When BiLiFr2I6 in Fm-3m, #225 is calculated with HSE06, the calculated bandgap is 2.79 eV.
When AmMn3Ba4O12 in R-3m, #166 is calculated with HSE06, the calculated bandgap is 2.90 eV.
We ran r2SCAN on Ba3Au3O in C2/m and found that its resistivity–mean free path product along the worst axis is 54.6 ×10⁻¹⁶ Ω m².
We ran r2SCAN on In5CoHo in P4/mmm, #123 and found that its CIELAB lightness L* is 84, its CIELAB a* is -4, its CIELAB b* is 1 and its C* is 4.
When PaCa2N3 in Immm, #71 is calculated with r2SCAN, the formation enthalpy is -1.66 eV per atom.
We ran r2SCAN+rVV10 on PdBa6P in C2/m, #12 and found that its elastic shear modulus is 7.1 GPa, its elastic modulus (E) is 17.8 GPa, its Poisson's ratio ν is 0.25, its theoretical density is 3.83 g cm⁻³, its bulk modulus of elasticity is 11.4 GPa and its universal elastic anisotropy (AU) is 0.72.
When C8H7Cl4N2O2 in P21/m, #11 is calculated with r2SCAN+rVV10, the plasma frequency ωp is 1.12 eV, the RMS Fermi velocity is 3.48 ×10⁵ m/s, the figure of merit ρ0λ is 136 ×10⁻¹⁶ Ω m², the ωp,min is 0.06 eV, the maximum plasma frequency is 1.92 eV and the figure of merit ρλ along the optimal transport axis is 45.9 ×10⁻¹⁶ Ω m².
When BiYF6 in Fm-3m, #225 is calculated with r2SCAN, the mean atomic volume is 21.9 Å³/atom.